Simulation summary

According to r2SCAN, Heusler InAu2Sc has a D(E_F) of 0.43 per eV per atom.
At the r2SCAN level, Ir3Rh (Cmmm) shows a D(E_F) of 0.96 per eV per atom.
According to r2SCAN, Zr5Hf3N8 (R-3m) has a D(E_F) of 0.30 per eV per atom.
At the r2SCAN level, Mn2CrAs4 (C2/m) shows a D(E_F) of 0.31 per eV per atom.
At the r2SCAN level, RhBa2SbO6 (Fm-3m) shows a D(E_F) of 0.19 per eV per atom.
According to r2SCAN, Th7Co3 (P63mc) has a D(E_F) of 1.11 per eV per atom.
According to r2SCAN, GaPt6Ni (P4/mmm) has a D(E_F) of 0.93 per eV per atom.
According to r2SCAN, Zn8Ir3 (C2/m) has a D(E_F) of 0.24 per eV per atom.
According to r2SCAN, MgY2La2 (C2/m) has a D(E_F) of 1.03 per eV per atom.
According to r2SCAN, RhMg2Sc (Cmcm) has a D(E_F) of 0.55 per eV per atom.
According to r2SCAN, CuZnP (C2) has a D(E_F) of 0.015 per eV per atom.
According to r2SCAN, GaCu2BaGe (P4/nmm) has a D(E_F) of 0.53 per eV per atom.
According to r2SCAN, Zr2Cu4GaAl (P-3m1) has a D(E_F) of 0.38 per eV per atom.
According to r²SCAN+U+rVV10, Mn2AuBr8 (C2/m) has a D(E_F) of 0.23 per eV per atom.
At the r2SCAN level, KRb6CsO (P1) shows a D(E_F) of 0.63 per eV per atom.
At the r2SCAN level, GaTi2Si3 (Amm2) shows a D(E_F) of 0.32 per eV per atom.
According to r2SCAN, MnMo5W6 (P-1) has a D(E_F) of 0.51 per eV per atom.
At the r2SCAN level, BiAu2Pd9 (P4/mmm) shows a D(E_F) of 0.75 per eV per atom.
At the r2SCAN level, Al2MnZr6 (P-62m) shows a D(E_F) of 0.88 per eV per atom.
At the r2SCAN level, Os2PrB2 (Fddd) shows a D(E_F) of 0.36 per eV per atom.
According to r2SCAN, Ni4ScB4 (P4_2/nmc) has a D(E_F) of 0.59 per eV per atom.
At the r2SCAN level, Rh2BaP2 (I4/mmm) shows a D(E_F) of 0.65 per eV per atom.
At the r2SCAN level, In2VTi3N2 (P3m1) shows a D(E_F) of 0.46 per eV per atom.
At the r²SCAN+rVV10 level, PuUNa2Te4 (P2/m) shows a D(E_F) of 0.30 per eV per atom.